Crystal & System & Functional & Remark & Result \\
\hline
unsupported 5-cation-layer (111) slab cleaved from ferroelectric o-HfO2 (Pca21) & c as the polar axis, biaxial strain of +1.5%, OH⁻/H⁺ adsorbed on the positive/negative polar surfaces, 1 each per 46 Å² & r²SCAN+rVV10 & not checked against measurements & average metal–oxygen bond distance for O bonded to 2 cations at the negatively poled surface 2.01 Å; average Bader charge of O bonded to 2 cations at the negative polar face -1.28 e; average metal–oxygen bond distance for O bonded to 3 cations at the negatively poled surface 2.16 Å; average Bader charge of O bonded to 3 cations at the negative polar face -1.34 e; average metal–oxygen bond distance for O bonded to 4 cations at the negatively poled surface 2.18 Å; average Bader charge of O bonded to 4 cations at the negative polar face -1.33 e \\
a-SiO2 (4.1 OH/nm²) & band of the wag of CH2 bonded to C and Si (mixed with the rock of CH3 bonded to C; one mode per cell) at the reacting site after the step O-H* + Si(nPr)(OMe)3 → O-Si(nPr)(OMe)2* + MeOH, slab model with a cell area of 1.5 nm² & rev-vdW-DF2 & such values missed their lab check in r2SCAN+rVV10; one small patch, and a learned potential made the glass; the product may have lower forms & harmonic vibrational frequency 1197 cm-1 \\